DFT results

VCr<sub>7</sub>C<sub>4</sub>O<sub>4</sub> (space group Cm, no. 8) was studied in PBEsol (remark: doubtful: the cells may be in different spin or electronic states, so their differences needn't come from the stated change), where its mean distance from Cr to its 6 nearest neighbours equals 2.075 Å.